Simulation summary

Compound & System & Theory & Remark & Result \\
\hline
pristine α-Al₂O₃(0001) & surface Al atom (bonded to 3 O, and to Cl of the adsorbate; 0.3 Å above the adsorbate-free surface's top heavy atom; one of 3 alike) beside intact adsorbed TaCl5, adsorbate coverage of 0.73 per nm² & PBEsol ΔSCF on r2SCAN+rVV10 geometries & its lab check passed, but had no case like this & ΔEB(Al 2p3/2) relative to the substrate line 0.27 eV \\
Ru(0001) with an adatom & reaction Ru(HCOO)* + HCOOH(g) → Ru(HCOO)2* + 0.5 H2(g) at the added Ru atom (originally bonded to 3 Ru), 1.57 nm² cell & RPBE//r2SCAN+rVV10 & not checked against measurements; its electronic state is in doubt & ΔE_rxn for the ligand-uptake step -0.32 eV \\